Computed values

| Crystal | Symmetry | Method | Result |
|---|---|---|---|
| C₁₁H₁₃NO₃ | P-1 | r²SCAN+rVV10 | enthalpy of formation -0.30 eV atom⁻¹ |
| F₁₀In₃Tl | Pmma | r²SCAN | indium 5p occupation number per atom 0.5; mean energy of the filled indium 5p states measured from the valence band edge -3.45 eV; fluorine 2p occupation number per atom 5.6; mean energy of the filled fluorine 2p states measured from the valence band edge -2.37 eV |
| CuLaZn | Pmma | r²SCAN | volume 21.6 Å3/atom |
| AgF₆Sn | P-1 | r²SCAN | K0 23 GPa |